Computed values

We ran r2SCAN on BaCaGe₈H₆La₆Mg₄Sc₄ (space group P4mm) and found that its bulk modulus K is 59 GPa.
When NiZn4 (space group Im-3m) is calculated with r2SCAN, the bulk modulus K is 89 GPa.
When the uranium aluminum carbide UAl₄C₄ (space group I4/m) is calculated with r2SCAN, the bulk modulus K is 171 GPa.
We ran r2SCAN on the sodium rhodium oxide NaRh₃O₆ (space group Cmcm) and found that its bulk modulus K is 65 GPa.
When TlPa3O8 (space group P-3m1) is calculated with r2SCAN+rVV10, the bulk modulus K is 90 GPa.
When the barium thorium nitride BaTh₂N₃ (space group C2/m) is calculated with r2SCAN, the bulk modulus K is 124 GPa.
When HfNb₃In₁₀ intermetallic (space group Amm2) is calculated with r2SCAN, the bulk modulus K is 95 GPa.
When the barium tungsten oxide Ba₂WO₅ (space group Pnma) is calculated with r2SCAN, the bulk modulus K is 90 GPa.
When Ru3Nb5O16 (space group Cmm2) is calculated with r2SCAN, the bulk modulus K is 246 GPa.
We ran r2SCAN on the yttrium rhodium oxide YRh₃O₆ (space group P2₁2₁2₁) and found that its bulk modulus K is 207 GPa.
We ran r2SCAN on Be₃N₄Te (space group I4̄2m) and found that its bulk modulus K is 186 GPa.
When TaNiPt₂ intermetallic (space group Pmmn) is calculated with r2SCAN, the bulk modulus K is 271 GPa.
When the samarium silver antimonide Sm₅Ag₂Sb (space group I4/mcm) is calculated with r2SCAN+rVV10, the bulk modulus K is 59 GPa.
We ran r2SCAN on C₂O₆Pb (space group Pa3̄) and found that its bulk modulus K is 53 GPa.
When Cu₆STe₃ (space group R3c) is calculated with r2SCAN+rVV10, the bulk modulus K is 81 GPa.
When BaUSiO6 (space group P42/m) is calculated with r2SCAN, the bulk modulus K is 73 GPa.
When FeNi3Pd2 (space group C2/m) is calculated with r2SCAN, the bulk modulus K is 194 GPa.
When the rubidium lead lanthanum fluoride RbPbLaF₆ (space group Imm2) is calculated with r2SCAN+U, the bulk modulus K is 62 GPa.
When the calcium magnesium sulfide CaMgS₂ (space group I4₁/amd) is calculated with r2SCAN, the bulk modulus K is 69 GPa.
When Hf3SeS (space group I4mm) is calculated with r2SCAN+rVV10, the bulk modulus K is 88 GPa.
When the lead titanium oxide PbTiO₃ (space group R3̄) is calculated with r2SCAN, the bulk modulus K is 33 GPa. Measurements on PbTiO3 (tetragonal perovskite, P4mm) find a bulk modulus of 88 GPa (single crystal, Brillouin light scattering).
When the lead nickel vanadium oxide PbNi₂V₂O₈ (space group R3̄) is calculated with r2SCAN+U, the bulk modulus K is 89 GPa.
We ran r2SCAN on AsGaSeSi (space group R3m) and found that its bulk modulus K is 25 GPa.
When the sodium vanadium oxide Na₃VO₄ (space group Pmn2₁) is calculated with r2SCAN, the bulk modulus K is 50 GPa.